Calculations on the (11-22) surface of Tm5In3 (space group P63/mcm) with r2SCAN yield a γ<sub>surf</sub> of 1.10 J/m².
With r2SCAN+rVV10, we obtain for the (20-1) surface of AgCuGa2Te2Se2 (space group C2) a γ<sub>surf</sub> of 0.42 J/m².
Calculations on the (201) surface of strontium calcium germanide (SrCaGe) (space group P4/nmm) with r2SCAN yield a γ<sub>surf</sub> of 0.58 J/m².
Calculations on the (100) surface of MgAl<sub>2</sub>O<sub>4</sub> spinel (space group Fd-3m) (differently terminated) with r2SCAN (remark: may be polar) yield a γ<sub>surf</sub> of 2.47 J/m². In experiments on MgAl2O4 (spinel, Fd-3m), the mean surface energy is 1.8 J/m² (surface enthalpy, average over faces, derived indirectly, oxide melt solution calorimetry).
Calculations on the (12-32) surface of La-Mg-Al compound La<sub>2</sub>MgAl<sub>3</sub> (space group R-3m) with r2SCAN+rVV10 yield a γ<sub>surf</sub> of 1.27 J/m².
Calculations on the (010) surface of scandium telluride (ScTe<sub>2</sub>) (space group Immm) with r2SCAN+rVV10 (remark: perhaps lowered by a distortion) yield a γ<sub>surf</sub> of 0.48 J/m².
With r2SCAN, we obtain for the (111) surface of Mg<sub>8</sub>GaSb<sub>7</sub>F<sub>40</sub> (space group P1) a γ<sub>surf</sub> of 0.43 J/m².
With r2SCAN+rVV10, we obtain for the (130) surface of titanium nitride (Ti<sub>4</sub>N<sub>5</sub>) (space group I4/m) a γ<sub>surf</sub> of 1.54 J/m².
With r2SCAN+rVV10, we obtain for the (110) surface of indium tantalum selenide (In<sub>7</sub>TaSe<sub>20</sub>) (space group P1) a γ<sub>surf</sub> of 0.18 J/m².
Calculations on the (021) surface of neodymium aluminum chromium oxide (Nd<sub>8</sub>AlCr<sub>7</sub>O<sub>24</sub>) (space group P-1) with r2SCAN+U yield a γ<sub>surf</sub> of 1.59 J/m².
With r2SCAN, we obtain for the (11-20) surface of Hf-Pt-Al compound Hf<sub>6</sub>PtAl<sub>2</sub> (space group P-62m) a γ<sub>surf</sub> of 2.12 J/m².
Calculations on the (010) surface of K2SnSe3 (space group P-1) with r2SCAN+rVV10 yield a γ<sub>surf</sub> of 0.26 J/m².